compound  space group  theory  result
TiRhIn  P4/mmm  DFT (r2SCAN)  Vzz at the Ti nucleus 2.22 ×10²¹ V/m²; titanium electric field gradient (EFG) asymmetry parameter 0.00; absolute value of eQV_zz/h at the titanium nucleus 13.2 MHz; maximum titanium nuclear quadrupole resonance (NQR) frequency 2.84 MHz; Vzz at the Rh nucleus -2.81 ×10²¹ V/m²; rhodium electric field gradient (EFG) asymmetry parameter 0.00
Cs2Pb2(CO3)3  I213  DFT (r2SCAN)  Vzz at the Cs nucleus -5.43 ×10²¹ V/m²; cesium electric field gradient (EFG) asymmetry parameter 0.00; absolute value of eQV_zz/h at the cesium nucleus 0.450 MHz; maximum cesium nuclear quadrupole resonance (NQR) frequency 0.096 MHz; Vzz at the Pb nucleus 2.54 ×10²¹ V/m²; lead electric field gradient (EFG) asymmetry parameter 0.00
BaSi(BO3)2  R-3  DFT (r2SCAN)  Vzz at the Ba nucleus -9.61 ×10²¹ V/m²; barium electric field gradient (EFG) asymmetry parameter 0.00; absolute value of eQV_zz/h at the barium nucleus 54.8 MHz; maximum barium nuclear quadrupole resonance (NQR) frequency 27.4 MHz; Vzz at the Si nucleus 0.52 ×10²¹ V/m²; silicon electric field gradient (EFG) asymmetry parameter 0.00
CaSeO4 (calcium selenate)  I41/amd  DFT (r2SCAN)  Vzz at the O nucleus 17.4 ×10²¹ V/m²; oxygen electric field gradient (EFG) asymmetry parameter 0.02; absolute value of eQV_zz/h at the oxygen nucleus 10.8 MHz; maximum oxygen nuclear quadrupole resonance (NQR) frequency 3.23 MHz